Computed values

Crystal  Space group  Case  Theory  Remark  Result
Hf4GaC2Se  P-6m2  substitutional Sn impurity at the Ga site (Sn_Ga), 1 in every 4 substituted  HSE  -  density of states within about 0.4 eV of the Fermi level 0.190 states/eV per atom
Ge6Se5S  Imm2  -  DFT-LDA  -  density of states within about 0.4 eV of the Fermi level 0.104 states/eV per atom
Sc2GeTe  P63/mmc  substitutional P impurity at the Ge site (P_Ge), 1 in every 8 substituted  GGA-PBEsol  -  density of states within about 0.4 eV of the Fermi level 0.324 states/eV per atom
Mo3NiB3  Cmcm  substitutional Cl impurity at the B site (Cl_B) (next to 2 B), 1 in every 18 substituted  GGA-PBEsol  -  density of states within about 0.4 eV of the Fermi level 0.449 states/eV per atom
AgAu2InSb2  P-4m2  substitutional Li impurity at the Ag site (Li_Ag), 1 in every 4 substituted  GGA-PBEsol  -  density of states within about 0.4 eV of the Fermi level 0.348 states/eV per atom
FeRh2Pt  P4/mmm  -  GGA-PBEsol  -  density of states within about 0.4 eV of the Fermi level 0.989 states/eV per atom; spin polarisation near the Fermi level 6.61 %; largest spin moment on one atom 3.121 μB
CrRh3  Pm-3m  substitutional Fe impurity at the Rh site (Fe_Rh), 1 in every 24 substituted  GGA-PBEsol  doubtful  density of states within about 0.4 eV of the Fermi level 1.005 states/eV per atom; spin polarisation near the Fermi level 32.75 %
LaCr6S8  R-3  substitutional Se impurity at the S site (Se_S) (3-fold site), 1 in every 16 substituted  vdW-DF-cx  -  density of states within about 0.4 eV of the Fermi level 0.437 states/eV per atom
Au5Sn2Sb2  C2/m  -  GGA-PBEsol  -  density of states within about 0.4 eV of the Fermi level 0.379 states/eV per atom
HfZrGe2  R-3m  neutral Ge vacancy, 52-atom cell  GGA-PBEsol  -  density of states within about 0.4 eV of the Fermi level 0.299 states/eV per atom
La2BiO2  I4/mmm  substitutional Ta impurity at the Bi site (Ta_Bi), 1 in every 5 substituted  HSEsol  -  density of states within about 0.4 eV of the Fermi level 0.328 states/eV per atom
Zr5Ge3O  P-31m  substitutional Hf impurity at the Zr site (Hf_Zr) (8-fold site), 1 in every 30 substituted  SCAN  -  density of states within about 0.4 eV of the Fermi level 0.409 states/eV per atom
Au5Ag4  I4/mmm  substitutional Hg impurity at the Au site (Hg_Au) (next to 4 Ag and 8 Au), 1 in every 15 substituted  DFT-LDA  -  density of states within about 0.4 eV of the Fermi level 0.306 states/eV per atom
Sr2Cu3Se2O2  I4/mmm  neutral vacancy on the Cu sublattice (V_Cu) (4-fold site), supercell of 36 atoms  HISS  doubtful: a missing or small moment may come from starting with too little spin, or none  density of states within about 0.4 eV of the Fermi level 0.162 states/eV per atom
MnCu3Al4  P4/mmm  neutral Cu vacancy (8-fold site), 32-atom cell  r2SCAN+rVV10  -  density of states within about 0.4 eV of the Fermi level 0.261 states/eV per atom; spin polarisation near the Fermi level -14.61 %; net spin moment of the cell 11.83 μB; largest spin moment on one atom 3.149 μB
L12 Fe3Ga  Pm-3m  Zn substituting for Ga, 1 in 8  r²SCAN  -  density of states within about 0.4 eV of the Fermi level 0.485 states/eV per atom; spin polarisation near the Fermi level -51.01 %; net spin moment of the cell 58.59 μB; largest spin moment on one atom 2.615 μB
Sr2CaCu3O6  C2/m  -  r²SCAN  -  density of states within about 0.4 eV of the Fermi level 0.182 states/eV per atom; shear modulus (Hill average) 72.91 GPa; Young's modulus (Hill average) 183.6 GPa; energy of mixing from SrCuO2 and CaCuO2 in the P4/mmm structure 9.118 meV/atom; Poisson's ratio (Hill average) 0.259; longitudinal speed of sound in a polycrystal 6.391 km/s
Ba2Sr3InGa5  P-6m2  Sc substituting for Sr (14-fold site), 1 in 12  GGA-PBEsol  -  density of states within about 0.4 eV of the Fermi level 0.596 states/eV per atom
Pd3NiGa4  R3  -  WC  -  density of states within about 0.4 eV of the Fermi level 0.320 states/eV per atom
Pt5HgAl2  Cmmm  -  r²SCAN  -  density of states within about 0.4 eV of the Fermi level 0.197 states/eV per atom
body-centered cubic tungsten  -  substitutional Cd (Cd_W), 1 in every 32 substituted  AM05  -  density of states within about 0.4 eV of the Fermi level 0.465 states/eV per atom
ordered Hf0.5Zr1.5S3  C2/m  substitutional C impurity at the S site (C_S) (site 2 of 2), 1 in every 18 substituted  HISS  doubtful: the cells may differ in a second way, such as a distortion that only some of them made, so their differences needn't come from the stated change  density of states within about 0.4 eV of the Fermi level 0.283 states/eV per atom
Y3AsTe2  P-3m1  -  WC  -  density of states within about 0.4 eV of the Fermi level 0.490 states/eV per atom
La2RhSi3  P6/mmm  -  GGA-PBEsol  -  density of states within about 0.4 eV of the Fermi level 0.463 states/eV per atom